Calculated properties

| Crystal | Symmetry | Functional | Result |
|---|---|---|---|
| Nb2S5 | C2/m | DFT-PBE | D_calc 2.651 g/cc; average nearest-neighbour interatomic distance 2.303 Å; unit-cell edge length a 9.837 Å; b 8.314 Å; unit-cell edge length c 6.746 Å; β angle of the conventional unit cell 128.2 degrees |
| BiSb2S3 | P3m1 | PBE+D3(BJ) | D_calc 6.007 g/cc; average nearest-neighbour interatomic distance 2.772 Å; unit-cell edge length a 4.021 Å; unit-cell edge length c 21.67 Å; mean first-shell distance at the S site 2.919 Å |